cubic rubidium telluride was studied in r2SCAN+rVV10, where its density-of-states mass of the electrons equals 0.31 mₑ, its electron mass in the lightest direction equals 0.32 mₑ, its electron mass in the heaviest direction equals 0.32 mₑ, its electrons' distance to the next band at their edge equals 2.58 eV, its density-of-states mass of the holes equals 21.49 mₑ and its hole mass in the lightest direction equals 8.60 mₑ. orthorhombic BaAu₂GeSe₄ (I222) was studied in r2SCAN+rVV10, where its density-of-states mass of the electrons equals 0.46 mₑ, its electron mass in the lightest direction equals 0.39 mₑ, its electron mass in the heaviest direction equals 0.57 mₑ, its electrons' distance to the next band at their edge equals 1.67 eV, its density-of-states mass of the holes equals 0.59 mₑ and its hole mass in the lightest direction equals 0.26 mₑ. Within r2SCAN+rVV10, monoclinic BaCuSi₂P₃ (P2₁/m) is found to have a density-of-states mass of the electrons of 0.46 mₑ, an electron mass in the lightest direction of 0.23 mₑ, an electron mass in the heaviest direction of 1.41 mₑ, an electrons' distance to the next band at their edge of 0.73 eV, a density-of-states mass of the holes of 0.83 mₑ and a hole mass in the lightest direction of 0.37 mₑ. orthorhombic iron dioxide (Ima2) was studied in r2SCAN meta-GGA, where its density-of-states mass of the electrons equals 3.861 mₑ, its electron mass in the lightest direction equals 0.791 mₑ, its electron mass in the heaviest direction equals 8.685 mₑ, its electrons' distance to the next band at their edge equals 0.00 eV, its density-of-states mass of the holes equals 2.67 mₑ and its hole mass in the lightest direction equals 1.158 mₑ. orthorhombic GeAsP (Cmc2₁) was studied in r2SCAN+rVV10, where its density-of-states mass of the electrons equals 2.36 mₑ, its electron mass in the lightest direction equals 0.76 mₑ, its electron mass in the heaviest direction equals 1.13 mₑ, its electrons' distance to the next band at their edge equals 0.38 eV, its density-of-states mass of the holes equals 2.17 mₑ and its hole mass in the lightest direction equals 0.40 mₑ. Within r2SCAN+D4, hexagonal ordered W₀.₅Mo₀.₅Se₂ (P6̄m2) is found to have a density-of-states mass of the electrons of 2.35 mₑ, an electrons' least distance to the next band, among the states near their edge of 0.33 eV, an electron mass in the lightest direction of 0.59 mₑ, an electron mass in the heaviest direction of 7.84 mₑ, an electrons' distance to the next band at their edge of 0.33 eV and a density-of-states mass of the holes of 1.86 mₑ. Within r2SCAN+rVV10, alpha-sodium hydroxide (Cmcm) is found to have a density-of-states mass of the electrons of 0.50 mₑ, an electron mass in the lightest direction of 0.48 mₑ, an electron mass in the heaviest direction of 0.57 mₑ, an electrons' distance to the next band at their edge of 5.00 eV, a density-of-states mass of the holes of 5.45 mₑ and a hole mass in the lightest direction of 0.94 mₑ. tetragonal AgZn₂InTe₄ (I4̄2m) was studied in r2SCAN+rVV10, where its density-of-states mass of the electrons equals 0.10 mₑ, its electron mass in the lightest direction equals 0.10 mₑ, its electron mass in the heaviest direction equals 0.11 mₑ, its electrons' distance to the next band at their edge equals 1.29 eV, its density-of-states mass of the holes equals 1.08 mₑ and its hole mass in the lightest direction equals 0.46 mₑ. monoclinic NaGeSbO₅ (C2/c) was studied in r2SCAN meta-GGA, where its density-of-states mass of the electrons equals 0.38 mₑ, its electron mass in the lightest direction equals 0.37 mₑ, its electron mass in the heaviest direction equals 0.41 mₑ, its electrons' distance to the next band at their edge equals 3.01 eV, its density-of-states mass of the holes equals 3.60 mₑ and its hole mass in the lightest direction equals 1.81 mₑ. Within r2SCAN+D3, rhombohedral antimony triiodide is found to have a density-of-states mass of the electrons of 4.378 mₑ, an electron mass in the lightest direction of 0.975 mₑ, an electron mass in the heaviest direction of 1.463 mₑ, an electrons' distance to the next band at their edge of 0.18 eV, a density-of-states mass of the holes of 5.779 mₑ and a hole mass in the lightest direction of 2.148 mₑ. Within r2SCAN meta-GGA, Zn4In2O7 (P63/mmc) is found to have a density-of-states mass of the electrons of 0.21 mₑ, an electron mass in the lightest direction of 0.22 mₑ, an electron mass in the heaviest direction of 0.22 mₑ, an electrons' distance to the next band at their edge of 0.38 eV, a density-of-states mass of the holes of 5.55 mₑ and a hole mass in the lightest direction of 2.49 mₑ. Within r2SCAN+D4, rhombohedral As₄Te₅I₂ (R3̄m) is found to have a density-of-states mass of the electrons of 1.74 mₑ, an electrons' least distance to the next band, among the states near their edge of 0.00 eV, an electron mass in the lightest direction of 0.32 mₑ, an electron mass in the heaviest direction of 0.96 mₑ, an electrons' distance to the next band at their edge of 0.42 eV and a density-of-states mass of the holes of 3.20 mₑ.